GGA-PBEsol gives Cu$_3$Pd$_3$In$_2$SnSb in No. 6 a volume of 17.5 Å^3/atom.

GGA-PBEsol gives gallium incorporated on the indium sublattice ($\mathrm{Ga_{In}}$) (site 2 of 3) in In$_5$Se$_6$ (indium selenide) in No. 12 (1 out of 15) a DOS within ~0.4 eV of E$_F$ of 0.249 states/eV per atom.